DFT results

| formula | system | functional | remark | intrinsic-atomic-orbital (IAO) charge of Si (ground state) [e] |
|---|---|---|---|---|
| SiO$_{2}$-covered Si(001) | Si atom (bonded to 1 N at 1.83 Å and 3 Si at 2.36 to 2.45 Å; bonded to the added N; 1.9 Å into the Si from the interface) at a Si dangling bond (backed by three Si, a model of the Pb1 centre) with N in place of the Si (charge 0; 1.2 Å into the Si from the interface) in a stack | DFT-HSE06 | one small model of the interface | 0.35 |